We ran GGA-PBE on a substitutional phosphorus atom in diamond (carbon) (site fraction 1/54) and found that its substitution energy is 6.31 eV.